Simulation summary

According to SevenNet-l3i5 (machine-learned potential), tetragonal Sr2TiSnO6 (P4/mbm, #127) has a ΔE relative to the I4/m configuration of -2.272 meV per atom.